Computed values

Calculations on vapor-phase Rh(NH<sub>2</sub>)(OAc)<sub>2</sub> splitting into neutral Rh(OAc)<sub>2</sub> and NH<sub>2</sub> fragments with ωB97M-V//ωB97X-D3(BJ) (remark: not checked against measurements) yield a bond cleavage energy at 0 K of 1.73 eV.
With PBE0-D3(BJ)//ωB97X-D3(BJ), we obtain for the gas-phase dissociation SnH(NMe2) → Sn(NMe2) + H (remark: not checked against measurements) a bond cleavage energy at 0 K of 2.61 eV.
Calculations on the unimolecular decomposition of GeCl<sub>2</sub>Br<sub>2</sub>(g) to GeClBr<sub>2</sub>(g) and Cl(g) with B2GP-PLYP-D3(BJ)//ωB97X-D3(BJ) (remark: not checked against measurements) yield a bond cleavage energy at 0 K of 3.66 eV.
Calculations on the gas-phase dissociation SnH3(SH) → SnH3 + SH with PBE0-D3(BJ)//ωB97X-D3(BJ) (remark: not checked against measurements) yield a bond cleavage energy at 0 K of 3.07 eV.
Calculations on the gas-phase dissociation GeMe4 → GeMe3 + CH3 with B2GP-PLYP-D3(BJ)//ωB97X-D3(BJ) (remark: not checked against measurements) yield a bond cleavage energy at 0 K of 3.40 eV.
With ωB97M-V//ωB97X-D3(BJ), we obtain for the gas-phase dissociation TaCl5(SMe2) → TaCl4(SMe2) + Cl (remark: not checked against measurements) a bond cleavage energy at 0 K of 3.50 eV.
Calculations on the gas-phase dissociation GeF(NH2) → GeF + NH2 with ωB97M-V//ωB97X-D3(BJ) (remark: not checked against measurements) yield a bond cleavage energy at 0 K of 3.86 eV.
With PBE0-D3(BJ)//ωB97X-D3(BJ), we obtain for the unimolecular decomposition of PO<sub>2</sub>(OH)(g) to PO(OH)(g) and O(g) (remark: not checked against measurements) a bond cleavage energy at 0 K of 4.92 eV.
With PBE0-D3(BJ)//ωB97X-D3(BJ), we obtain for vapor-phase C<sub>2</sub>H<sub>5</sub>Cl splitting into neutral CH<sub>2</sub>Cl and CH<sub>3</sub> fragments (parent molecule: chloroethane) (remark: not checked against measurements) a bond cleavage energy at 0 K of 3.67 eV.
With ωB97M-V//ωB97X-D3(BJ), we obtain for vapor-phase Rh(O<sub>2</sub>CH)<sub>3</sub> splitting into neutral Rh(O<sub>2</sub>CH)<sub>2</sub> and O<sub>2</sub>CH fragments (remark: not checked against measurements) a bond cleavage energy at 0 K of 2.95 eV.
With ωB97M-V//ωB97X-D3(BJ), we obtain for the gas-phase dissociation AlH3(NHMe2) → AlH2(NHMe2) + H (remark: not checked against measurements) a bond cleavage energy at 0 K of 3.85 eV.
With B2GP-PLYP-D3(BJ)//ωB97X-D3(BJ), we obtain for the gas-phase dissociation SeOF3 → SeF3 + O (remark: not checked against measurements) a bond cleavage energy at 0 K of 2.57 eV.
Calculations on the unimolecular decomposition of SbH<sub>2</sub>(SH)(g) to SbH(SH)(g) and H(g) with PBE0-D3(BJ)//ωB97X-D3(BJ) (remark: not checked against measurements) yield a bond cleavage energy at 0 K of 2.56 eV.
Calculations on the unimolecular decomposition of AlH<sub>2</sub>I(g) to AlH<sub>2</sub>(g) and I(g) with ωB97M-V//ωB97X-D3(BJ) (remark: not checked against measurements) yield a bond cleavage energy at 0 K of 3.61 eV.
Calculations on the gas-phase dissociation TiCl2(NEt2) → TiCl2 + NEt2 with B2GP-PLYP-D3(BJ)//ωB97X-D3(BJ) (remark: not checked against measurements) yield a bond cleavage energy at 0 K of 3.52 eV.
With PBE0-D3(BJ)//ωB97X-D3(BJ), we obtain for the gas-phase dissociation CH2Ph → C7H6 (SMILES [CH]c1ccccc1) + H (parent molecule: benzyl radical) (remark: not checked against measurements; a ground state's spin is unsure) a bond cleavage energy at 0 K of 4.59 eV.